scandium hafnium copper germanide (ScHfCu2Ge2) in P3m1
functional: r2SCAN
nearest-neighbour bond length d(Cu–Ge): 2.44 angstrom
nearest-neighbour bond length d(Hf–Cu): 2.69 angstrom
nearest-neighbour bond length d(Sc–Cu): 2.73 angstrom

Sc5TiRh6 intermetallic in Cmmm
functional: r2SCAN
nearest-neighbour bond length d(Ti–Rh): 2.70 angstrom
nearest-neighbour bond length d(Sc–Rh): 2.73 angstrom